Calculated properties

PBE0-D3(BJ)//ωB97X-D3(BJ) predicts that the gas-phase dissociation CoCp(thf) → CoCp + THF (thf: tetrahydrofuran) (remark: not checked against measurements) has a bond dissociation energy at 0 K of 1.04 eV.
CCSD(T)//ωB97X-D3(BJ) gives the gas-phase dissociation MgCl(OtBu) → Mg(OtBu) + Cl (remark: not checked against measurements) a bond dissociation energy at 0 K of 4.79 eV.
PBE0-D3(BJ)//ωB97X-D3(BJ) gives the gas-phase dissociation Nb(iPr)F4 → Nb(iPr)F3 + F (remark: not checked against measurements) a bond dissociation energy at 0 K of 5.26 eV.
B2GP-PLYP-D3(BJ)//ωB97X-D3(BJ) predicts that the gas-phase dissociation ScCp2Br → ScCp2 + Br (remark: not checked against measurements) has a bond dissociation energy at 0 K of 4.56 eV.